{"formula": "Al2InP2As(100) surface", "sg": "I-4m2, tetragonal", "case": "6.0 Å thick", "xc": "r2SCAN+D4", "surface energy per unit area [J/m^2]": 1.0}
{"formula": "Al4Ru5Ta", "sg": "P4/mmm, tetragonal", "case": "Mn atom occupying a Ru lattice site (next to 4 Al, 6 Ru and 4 Ta), on 1 of 20 sublattice sites", "xc": "DFT-HSE06", "DOS near EF (about ±0.4 eV) [states/eV per atom]": 0.428}
{"formula": "AlGa4N2P3(11-20) surface", "sg": "R3m, rhombohedral", "case": "7.2 Å thick", "xc": "SCAN+rVV10", "electron affinity χ [eV]": 4.3}
{"formula": "Zr5Se2S2", "sg": "C2/m, monoclinic", "xc": "DFT-PBEsol", "volume [A^3/atom]": 21}
{"formula": "Al8Cr5", "sg": "R3m, rhombohedral", "case": "Si atom occupying an Al lattice site (next to 9 Al and 3 Cr), on 1 of 16 sublattice sites", "xc": "DFT (LDA)", "DOS near EF (about ±0.4 eV) [states/eV per atom]": 0.938, "spin polarization P close to the Fermi level [%]": -5.37, "net magnetic moment of the simulation cell (spin only) [Bohr magnetons]": 8.052, "largest single-site spin moment (m_max) [Bohr magnetons]": 1.331}
{"formula": "TlCl2Br", "sg": "Cm", "xc": "HSE06+D3", "calculated smallest direct gap [eV]": 3.017}
{"formula": "Al4GaAsSb4(11-20) surface", "sg": "R3m, rhombohedral", "case": "6.4 Å thick", "xc": "PBEsol+D3(BJ)", "E_vac − E_VBM [eV]": 4.9}
{"formula": "MgCu2O3", "sg": "Pmmn", "xc": "r2SCAN+D3(BJ)", "DOS near EF (about ±0.4 eV) [states/eV per atom]": 0.344}